DFT results

| crystal | space group | case | theory | remark | result |
|---|---|---|---|---|---|
| rock-salt MgO | - | O_{i}, spin magnetic moments of 1 and 0 μB in charge states -1 and -2, respectively | DD-r²SCAN | one charge is never the lowest (negative U); one vibration describes it poorly; such values missed their lab check | S (q = -1, from the q = -2 geometry) 59; effective vibrational energy ħΩ of the charge -1 state along the -1/-2 configuration coordinate 40 meV; S (q = -2, from the q = -1 geometry) 56; effective vibrational energy ħΩ of the charge -2 state along the -1/-2 configuration coordinate 49 meV; emission FWHM at 0 K for hole capture in charge state -2 0.61 eV |
| diamond cubic Si | No. 227 | As_{Si}-As_{Si}, spin magnetic moments of 1 and 0 μB in charge states +1 and 0, respectively | DFT-HSE06 | it has rearranged away from the named sites; the pair isn't bound at some charges; one vibration describes it poorly; such values missed their lab check | S (q = +1, from the q = 0 geometry) 53; effective vibrational energy ħΩ of the charge +1 state along the +1/0 configuration coordinate 15 meV; S (q = 0, from the q = +1 geometry) 11; effective vibrational energy ħΩ of the charge 0 state along the +1/0 configuration coordinate 12 meV |
| alpha-quartz SiO2 | P3221 | C on O's site next to interstitial Cu, net spin 1 μB at charge +2 and 2 μB at charge +1 | DFT-HSE06 | may be a broken-symmetry spin state; the spin is unsure; one vibration describes it poorly; such values missed their lab check | S (q = +2, from the q = +1 geometry) 53; effective vibrational energy ħΩ of the charge +2 state along the +2/+1 configuration coordinate 16 meV; S (q = +1, from the q = +2 geometry) 67; effective vibrational energy ħΩ of the charge +1 state along the +2/+1 configuration coordinate 12 meV; luminescence band width at 0 K for capture of an electron by the defect with charge +2 0.52 eV |
| ZrSiO4 | I41/amd | N on O's site, net spin 2 μB at charge +3 and 1 μB at charge +2, in a metastable form at charge +2 | DD-r²SCAN | one charge is never the lowest (negative U); the same atoms are lower as another defect; one vibration describes it poorly; such values missed their lab check | S (q = +3, from the q = +2 geometry) 59; effective vibrational energy ħΩ of the charge +3 state along the +3/+2 configuration coordinate 25 meV; S (q = +2, from the q = +3 geometry) 47; effective vibrational energy ħΩ of the charge +2 state along the +3/+2 configuration coordinate 40 meV; luminescence band width at 0 K for capture of an electron by the defect with charge +3 0.62 eV |